Al3Cu(10-10) surface (P-3m1), 7.2 Å film by PBE+D3(BJ) -> density of states N(E) averaged over approximately E_F ± 0.2 eV 0.305 states/eV per atom